Ca2O6PbTi (#14) (face: (0 0 1)) was studied in r2SCAN, where its surface energy of the most stable (001) termination equals 0.87 J/m².